Simulation summary

tetragonal Mn5Co2PtAs2 in P4_2/mmc by PBE with spin-orbit coupling in second variation => orbital moment at the site with the largest magnetic moment (PBE) 0.016 μB